Calculated properties

We ran GGA-PBEsol on tetragonal As2 Cs1 Ta1 (space group #122) and found that its softest optical mode frequency at q = 0 (negative if unstable) is -27.29 cm⁻¹. When cubic Al1 Cu1 Rh2 (space group #225) is calculated with LDA, the softest optical mode frequency at q = 0 (negative if unstable) is 186.3 cm⁻¹. When trigonal Pb5 S5 Se1 Sn1 (space group #156) (+1.2% biaxial strain in the (0001) plane) is calculated with r²SCAN, the softest optical mode frequency at q = 0 (negative if unstable) is -46.90 cm⁻¹. When rhombohedral Au1 Ga2 La1 (space group #166) (-3% biaxial strain in the (0001) plane) is calculated with r²SCAN, the softest optical mode frequency at q = 0 (negative if unstable) is 76.14 cm⁻¹. When tetragonal C1 Ge4 Sn1 (space group #119) (at 1 GPa) is calculated with LDA, the softest optical mode frequency at q = 0 (negative if unstable) is 55.70 cm⁻¹. When L12 Mn3Ge (-1.2% uniaxial strain along [001]) is calculated with CHGNet 0.3.0 (machine-learned potential), the softest optical mode frequency at q = 0 (negative if unstable) is -87.00 cm⁻¹. When hexagonal Al1 As1 C2 Nb4 (space group #187) is calculated with MACE-MPA-0 (machine-learned potential), the softest optical mode frequency at q = 0 (negative if unstable) is 75.05 cm⁻¹. When rhombohedral C1 Ga1 Lu1 O1 (space group #166) is calculated with GGA-PBEsol, the softest optical mode frequency at q = 0 (negative if unstable) is 64.99 cm⁻¹, the average ε∞ is 8.266 and the zero-frequency electronic refractive index (directional average) is 2.875. We ran MACE-MPA-0 (machine-learned potential) on CuAuAgIn (space group I-4m2) and found that its softest optical mode frequency at q = 0 (negative if unstable) is 81.29 cm⁻¹. When trigonal Ba2 Cd2 O2 Se1 Te1 (space group #156) is calculated with SevenNet-0 (machine-learned potential), the softest optical mode frequency at q = 0 (negative if unstable) is 33.59 cm⁻¹. When GaAlP2 (space group P-4m2) (+3% uniaxial strain along [100]) is calculated with GGA-PBEsol, the softest optical mode frequency at q = 0 (negative if unstable) is 118.9 cm⁻¹, the isotropic average of the lattice thermal conductivity tensor at 300 K is 43.55 W m⁻¹ K⁻¹, the in-plane (⊥ c) lattice thermal conductivity at 300 K is 47.18 W m⁻¹ K⁻¹, the κL along the c axis at 300 K is 36.28 W m⁻¹ K⁻¹ and the direction-averaged lattice contribution to the thermal conductivity at 300 K with every element isotopically pure is 44.58 W m⁻¹ K⁻¹. When cubic Cu3 In1 (space group #221) is calculated with r²SCAN, the softest optical mode frequency at q = 0 (negative if unstable) is 111.7 cm⁻¹, the λe-ph is 0.337 and the mean free path of electrons at 300 K is 15.40 nm.